| Crystal | Space group | System | Theory | Result |
|---|---|---|---|---|
| Mo | Im-3m | kink in the step along [1-11] on the (110) surface, unreconstructed, from the vicinal (11 7 -2) surface with kinks 7.2 Å apart and terraces 8.6 Å wide | PBEsol | reduction in kink energy due to relaxation 97 meV; number of missing neighbors within 3.25 Å per kink, in excess of those of the straight step 0.67 |
| TiN | Fm3̄m, #225 | kink in the [010]-oriented step on the (100) surface, unreconstructed, from the vicinal (21 -1 5) surface with kinks 10.5 Å apart and terraces 8.8 Å wide, the sort of kink that has 0.5 fewer N atoms than the crystal and its terraces would have | PBEsol | reduction in kink energy due to relaxation 120 meV; number of missing neighbors within 2.53 Å per kink, in excess of those of the straight step 1 |
| Ir | Fm3̄m, #225 | kink on the close-packed B-type step (triangular microfacet) on the (111) surface, from the unreconstructed (9 11 5) vicinal surface, kink spacing 6.8 Å, terrace width 7.8 Å | PBEsol | reduction in kink energy due to relaxation 86 meV; number of missing neighbors within 3.25 Å per kink, in excess of those of the straight step 1 |
| Cu | Fm-3m | kink in the step along [011] on the (100) surface, unreconstructed, from the vicinal (29 -5 3) surface with kinks 10.1 Å apart and terraces 9.1 Å wide | PBEsol | reduction in kink energy due to relaxation 27 meV; number of missing neighbors within 3.03 Å per kink, in excess of those of the straight step 1 |